Simulation summary

According to r²SCAN, tetragonal MgPd<sub>9</sub>In<sub>2</sub> (P4/mmm) has a permittivity at 633 nm (ε1) of -7.6 and a permittivity at 633 nm (ε2) of 26.